Computed values

Calculations on Pt$_2$Ta (#139) with r²SCAN yield a bulk modulus B of 271 GPa.

With PBEsol, we obtain for Cs$_2$TeS$_2$ (#36) (remark: without LO-TO splitting) a top zone-centre optical mode of 325 cm-1.

Calculations on SnTlAgCl$_6$ (#149) with HSE06 yield a calculated VBM–CBM gap of 2.94 eV.

Calculations on AuIrS2 (R-3m) with PBEsol yield a lowest optical-branch frequency at the BZ center (negative for an imaginary mode) of 79.09 cm-1, an average ε$_∞$ of 12.51, an α$_V$/3 (300 K) of 3.182 ppm/K, a linear thermal expansion coefficient perpendicular to the c axis at room temperature of 0.656 ppm/K, a linear thermal expansivity along c at room temperature of 8.233 ppm/K and a Grüneisen parameter at room temperature of 0.634.

With HISS, we obtain for chalcopyrite CuAlS2 (I-42d) (+1.5% biaxial strain in the (110) plane) a calculated lowest direct band-gap energy E$_{dir}$ of 3.774 eV, a strain energy E$_s$ of 4.118 meV/atom and a mean in-plane stress (negative in compression) of 2.345 GPa. Measurements on unstrained CuAlS2 (chalcopyrite, I-42d) find a band gap of 3.6 eV.

Calculations on SnAu$_2$Cd (#225) with vdW-DF-cx (remark: without LO-TO splitting) yield a top zone-centre optical mode of 110 cm-1.

Calculations on SrHfSb (I4/mmm) with HSE06 yield a bulk modulus B of 45 GPa.

Calculations on TiSn$_2$S$_3$Se$_3$ (#156) (0.5 GPa) with LDA (remark: doubtful: the gap is so narrow that the bands may be crossed or inverted) yield a calculated lowest direct band-gap energy E$_{dir}$ of 0.231 eV.

With LDA, we obtain for MgSrNF (R3m) (remark: doubtful: it relaxed to a cell whose proportions differ from the given one's by over 8%) a ΔH$_f$ of -2.10 eV atom⁻¹.

With r²SCAN, we obtain for La4YLiS8 (I-4) a ρ of 4.660 g/cm³, an avg. NN distance r$_{NN}$ of 2.829 Å, a lattice parameter a of 8.609 Å, a lattice parameter c of 8.730 Å, an average distance between La and its 8 nearest neighbours of 3.008 Å and an average distance between Y and its 8 nearest neighbours of 2.929 Å.

With r²SCAN, we obtain for Ti$_5$Mg (#187) a density of states within about 0.2 eV of the Fermi energy of 0.871 states/eV per atom, a polarization-averaged intraband plasma energy of 3.125 eV, an ab-plane unscreened plasma frequency of 3.664 eV, a bare c-axis plasma frequency ω$_p$,c of 1.563 eV, a (ρλ)_avg over directions of 16.87 10⁻¹⁶ Ω m² and a basal-plane resistivity scaling figure of merit (ρ$_{0λ}$) of 12.32 10⁻¹⁶ Ω m².

With PBEsol, we obtain for Al$_5$As$_4$Sb (#119) a ΔH$_f$ of -0.35 eV atom⁻¹.

With HSE06, we obtain for La3Zn2Si (P4/mmm) a density of states within about 0.2 eV of the Fermi energy of 0.843 states/eV per atom.

Calculations on AlAgTa (#129) with optB86b-vdW yield a V/N of 17.1 A^3/atom.

With r²SCAN+SOC, we obtain for Sn$_2$AgNi$_2$Pd (#65) ((100) biaxial strain, ε = +0.8%) a density of states within about 0.2 eV of the Fermi energy of 0.497 states/eV per atom, a strain energy E$_s$ of 1.035 meV/atom and a mean in-plane stress (negative in compression) of 1.153 GPa.

Calculations on Zn$_2$CaBaSi$_2$ (#164) with HSE06 yield a density of states within about 0.2 eV of the Fermi energy of 0.122 states/eV per atom, an isotropic shear modulus μ (Hill approximation) of 41.50 GPa, a Young's modulus (Voigt–Reuss–Hill average) of 97.97 GPa, a second-order elastic constant C$_{11}$ of 132.9 GPa, a second-order elastic constant C$_{12}$ of 20.69 GPa and a second-order elastic constant C$_{13}$ of 27.42 GPa.